An In atom (bonded to 5 O; 3.44 Å from the defect) at interstitial H (charge -1; as H on metal; nearest metals Zn at 1.6 Å, Ga at 1.8 Å, Ga at 2.7 Å, In at 3.1 Å and Ga at 3.3 Å) in amorphous InGaZnO4 was studied in DFT-r2SCAN (remark: not checked against measurements; a learned potential made the glass; usually not the lowest form at this charge; without the cell's charged background, about 0.2 eV higher per unit of positive charge; with the core hole its sign may differ), where its initial-state In 1s core-level binding energy shift relative to the In average in the defect-free film equals -0.07 eV and its initial-state indium 1s core-electron binding energy minus that of the same atom without the defect equals -0.03 eV. A Ga atom (bonded to 4 O at 1.81 to 1.90 Å) in In-Ga-Zn oxide (amorphous, 4:2:3 metal atomic ratio) (quenched sample no. 6, free of defects) was studied in r2SCAN with semicore states (remark: such values missed their lab check; a learned potential made the glass; the sign means little, as η is near 1), where its C_Q (e²qQ/h) of ⁷¹Ga equals -21.0 MHz. Within r2SCAN on HSE06 geometries, an oxygen–platinum defect pair (O_i–Pt_Si) in elemental silicon-I (charge -1, spin 1/2, about Cs symmetry, nucleus: Si with 1 Pt at 2.34 Å and 3 Si at 2.34 to 2.36 Å, 2.34 Å from the atom with the most spin, mean of 2 alike) (remark: sensitive to the k-mesh; rough, as it's sensitive to the k-mesh; the isotropic part lacks core polarization) is found to have an isotropic hyperfine constant a(²⁹Si) of -92.4 MHz and an axial component b of the ²⁹Si hyperfine tensor (A∥ = a + 2b) of -15.9 MHz. NH3 adsorbed on α-cristobalite SiO2(101) with 4.9 OCH3 per nm² (coverage 0.61 per nm², reacted: split into CH5N (with CH3 from the surface, unbound) and H (on O), 1 N-H bond opened) was studied in RPBE-D3//r2SCAN+rVV10 (remark: not checked against measurements; other products may be lower), where its reactive adsorption energy relative to the gas-phase molecule (negative = exothermic) equals -0.84 eV. An In atom (bonded to 5 O; 3.52 Å from the defect) at an O vacancy (charge 0; the missing O was bonded to 3 In; nearest metals In at 1.7 Å, In at 1.9 Å, In at 2.6 Å, Ga at 3.4 Å and Ga at 3.5 Å) in amorphous indium gallium oxide with an atomic In:Ga ratio of 1:1 was studied in DFT-r2SCAN (remark: such values missed their lab check, which had only other elements; a learned potential made the glass), where its quadrupole coupling constant C_Q of ¹¹⁵In equals 343 MHz and its quadrupolar asymmetry parameter ηQ equals 0.63. A nitrogen–hydrogen defect pair (N_i–H_i) in monoclinic hafnium(IV) oxide (space group P2_1/c) (charge +1, spin 1/2, about C1 symmetry, nucleus: Hf with 7 O at 2.03 to 2.30 Å and 1 N at 2.86 Å, 2.86 Å from the atom with the most spin) was studied in DFT-HSE06 (remark: this charge is never the stable one), where its net spin within the atom's Voronoi cell equals 0.004 electrons, its atomic p spin population ρp (PAW sphere) equals 0.001 electrons and its d-projected spin magnetization within the atom's PAW sphere equals 0.003 electrons. Within B3LYP-D4/C-PCM with no outer waters, aqueous-phase [Cu(CH4N2S)(H2O)5]2+ (octahedral, doublet, ligand bound by 1 S; ligand, in any protonation state: thiourea) (remark: a structure keeps a stray imaginary mode) is found to have a highest vibrational wavenumber in the harmonic approximation of 3844 cm^-1. Within RPBE//rev-vdW-DF2, SiCl adsorbed on Mo(111) (remark: the same calculation in rev-vdW-DF2 missed its lab check) is found to have a ΔE_form with SiH4, HCl and H2 gases as the energy reference of -2.29 eV.